Computed values

## fluorite-type CoSi₂, neutral B interstitial, supercell of 48 atoms
GGA-PBE results
N(E) within ~0.4 eV of EF: 0.279 states/eV per atom

## HfTiSe₄, two-dimensional structure
r²SCAN results
EA: 5.4 eV

## Sc₂O₃ (R3̄c), (0001)-oriented surface, film thickness 9.4 Å
GGA-PBEsol results
theoretical minimum vertical band gap: 4.231 eV
experiment: bulk Sc2O3 (cubic, Ia-3): band gap = 6.0 eV

## Ga₄TeSe₂S (P3m1), Sb on the Se site (site 1 of 2), 1-in-8 replacement
MACE-MPA-0+D3(BJ) (machine-learned potential) results
substitution energy E_sub: 1.6 eV